r²SCAN+rVV10 gives aniline adsorbed on clean Cu(100) (molecularly adsorbed at 0.99 per nm²) a shortest C-Cu bond length between adsorbate and surface of 2.18 Å, a shortest N-Cu bond length between adsorbate and surface of 2.23 Å, a largest-magnitude change in C-C bond length on adsorption (signed) of 0.039 Å and a largest change in C-N bond length on adsorption of 0.018 Å.